1. orthorhombic SrZrO3 (space group Pnma): r2SCAN+rVV10 crystal density 5.47 g/cm³, formation energy ΔEcp relative to the most competing phases -40 meV per atom, E_coh per atom 6.93 eV/atom [observed: density 5.48 g/cm³]
2. Rh4GeSb3 (space group Pm): Eliashberg theory (on r2SCAN's linear response, with PBEsol's spin-orbit correction) electronic heat capacity coefficient calculated with r2SCAN, after any correction for spin-orbit interaction 10.78 mJ/(mol K²), anisotropic Migdal–Eliashberg critical temperature Tc (r²SCAN, SOC-corrected where applicable) 0.9 K, electron-phonon interaction constant λ 0.46, isotropic Eliashberg Tc 0.6 K, London magnetic penetration depth of the defect-free crystal (r2SCAN plus any SOC correction) 75 nm, r2SCAN superconducting coherence length in the clean limit, including any spin-orbit correction 677 nm